Computed values

Crystal  System  Method  Remark  Nearest-neighbour Ce–F distance, charge state +2 [Å]  Ce dopant offset from the lattice site at q = +2 [Å]  Nearest-neighbour Ce–F distance, charge state +1 [Å]  Ce dopant offset from the lattice site at q = +1 [Å]  Nearest-neighbour Ce–F distance, charge state 0 [Å]  Ce dopant offset from the lattice site at q = 0 [Å]
sellaite (MgF2)  Ce_{Mg} center  r2SCAN  this charge state isn't settled  2.14  0.23  2.23  0.03  2.26  0.05